Computed values

## In2F3 (C2/m), +0.75% biaxial strain in the (001) plane
HSE06 results
calculated smallest direct gap: 2.920 eV
energy relative to the unstrained cell: 0.239 meV/atom
mean in-plane stress, positive in tension: 0.391 GPa

## ReRuIr₄ (P2/m)
r2SCAN results
volume: 14.2 Å³/atom

## WRuCu (I4mm)
MACE-MPA-0 (machine-learned potential) results
energy of formation: 0.15 eV/atom

## IrTe₆Br₃ (R3̄c), +1.5% uniaxial deformation along [0001]
rev-vdW-DF2 results
hole mass (harmonic mean over directions): 0.602 m_e
energy relative to the unstrained cell: 1.084 meV/atom
uniaxial stress, positive in tension: 0.775 GPa